* bare Ru(0001), Ga atom (in C2H5Ga; bonded to C, and to 3 Ru of the surface) of reacted GaEt3 (split into C2H5Ga (on Ru) and 2 × C2H5 (on Ru)), coverage 0.99 per nm²: r²SCAN ΔSCF on r²SCAN+rVV10 geometries (remark: not checked against measurements; other products may be lower) core-level Ga 2p3/2 binding-energy shift (relative to Ga bonded to 3 C in gaseous GaEt3, after adding the adsorbate-free surface's work function) -1.79 eV, initial-state part of the Ga 2p3/2 shift (relative to Ga bonded to 3 C in gaseous GaEt3, after adding the adsorbate-free surface's work function) 1.39 eV, final-state (screening) part of the Ga 2p3/2 shift (relative to Ga bonded to 3 C in gaseous GaEt3, after adding the adsorbate-free surface's work function) -3.18 eV
* a-SiO2 functionalized with OH at 4.1 groups/nm², Ga atom (in CH3Ga; bonded to C, and to 2 O of the surface) of the adsorbed product of the step O-H* + O-GaMe2* → (O)2GaMe* + CH4 (earlier: GaMe3 binds at O-H and loses Me as CH4), coverage 0.69 per nm²: HSE06 ΔSCF on r²SCAN+rVV10 geometries (remark: not checked against measurements; one small patch, and a learned potential made the glass; the surface is metastable, as it has a lower form; the product may have lower forms) XPS shift ΔE_B of Ga 2p3/2 relative to Ga with 3 C neighbours in trimethylgallium vapour 1.19 eV